First-principles data

Within DFT-HSE06, the Si_Hf-V_O associate in o-HfO2 (space group Pca21, no. 29) (ground-state structure at each charge state q) (remark: the supercell may bias an open shell's anisotropy; its two charges lie on unlike sites or axes; a charge isn't stable at this strain; not checked against measurements) is found to have an ε(+1/0) − E_VBM at ΔV/V = +1.5% (hydrostatic) of 4.062 eV and a thermodynamic transition level ε(+1/0) relative to the valence band maximum under +2% biaxial strain in the (001) plane of 4.165 eV.